As₂CuHf (R3̄m) by GGA-PBEsol (remark: without LO-TO splitting) → highest-frequency Γ mode without LO–TO splitting 195 1/cm
CaRh₃SrZn (R3m) by HSE → calculated electronic band gap 0.00 eV
FeC4O4 (Ibam) by HSE → calculated electronic band gap 3.20 eV
Cu₂LuO₄ (I4₁/a) by vdW-DF2 → density of states within about 0.4 eV of the Fermi energy 0.477 states/eV per atom, highest spin magnetic moment among all atomic sites 0.000 μB
BiCs₂Rb (Fm3̄m) by GGA-PBEsol (remark: doubtful: the gap is so narrow that the bands may be crossed or inverted) → calculated smallest valence-to-conduction band gap at the same k-point 0.559 eV
F₆SbSc (R3̄) by GGA-PBEsol (remark: doubtful) → m_e* 1.10 m₀
SrMn2Bi2 (I4/mmm), at 0.5 GPa by GGA-PBEsol (remark: without LO-TO splitting) → highest-frequency Γ mode without LO–TO splitting 197 1/cm
ordered Sr₀.₅Ca₀.₅Te (R3m) by GGA-PBEsol → total-energy difference E − E_P4/mmm 50.57 meV/atom
ordered Cd₀.₂₅Hg₀.₂₅Zn₀.₅S (P3m1) by PET-OMAD-S+D3(BJ) (machine-learned potential) → bulk modulus B 70 GPa
ordered PbSe₀.₈Te₀.₂ (Immm) by GGA-PBEsol → lowest ω_opt(Γ) (< 0 if imaginary) 20.97 1/cm
ordered GaSb₀.₇₅P₀.₂₅ (P4̄3m), -1.5% strain applied along the [111] axis by CHGNet 0.3.0 (machine-learned potential) → energy relative to the unstrained structure 0.638 meV/atom, uniaxial stress σ (positive in tension) -0.492 GPa
Sn2Ge3C (P3m1), -1.2% biaxial strain in the (10-10) plane by HSE → density of states within about 0.2 eV of the Fermi energy 0.083 states/eV per atom, energy relative to the unstrained structure 3.487 meV/atom, average of the two in-plane principal stresses (tension taken as positive) -2.052 GPa
GaGe (P4/nmm), lattice parameters set to SnGe values by optB88-vdW (remark: doubtful) → density of states within about 0.2 eV of the Fermi energy 0.459 states/eV per atom, average Fermi velocity 9.144 10⁵ m/s
TiAg (Pmma), +1.2% biaxial strain in the (010) plane by PET-OMat-S (machine-learned potential) → energy relative to the unstrained structure 1.429 meV/atom, average of the two in-plane principal stresses (tension taken as positive) 0.604 GPa
Hf₂N₂Se (P6₃/mmc) by HSE → E_f -1.79 eV per atom
AsIn₂N (P4/mmm), at a pressure of 6 GPa by HSE → mean atomic volume 17.0 Å³ per atom